Crystal  System  Theory  Remark  Deformation energy of the surface [eV]  Deformation energy of the adsorbate [eV]  Interaction energy of the deformed adsorbate and surface [eV]  Nonlocal dispersion term of the adsorption energy [eV]
iPrOH adsorbed on hydroxylated anatase TiO2(001), with 4.7 terminal OH per nm²  non-dissociative adsorption, θ = 0.78 nm⁻²  r2SCAN+rVV10  the real surface's reconstruction is left out  0.44  0.09  -1.47  -0.31
HfCp(NMe2)3 adsorbed on fluorinated monoclinic HfO2(-111), with 18.3 F per nm²  non-dissociative adsorption, θ = 0.76 nm⁻²  r2SCAN+rVV10  the surface is metastable, as it has a lower form; a bond of the surface opens  2.12  1.20  -5.15  -0.53
MeSO3H adsorbed on α-cristobalite SiO2(101) with 4.9 single silanols per nm²  non-dissociative adsorption, θ = 0.61 nm⁻²  r2SCAN+rVV10  -  0.26  0.13  -1.39  -0.22
Pt(MeCp)Me3 adsorbed on a free sheet of graphene  coverage 0.77 per nm², intact  r2SCAN+rVV10  -  0.00  0.02  -0.55  -0.40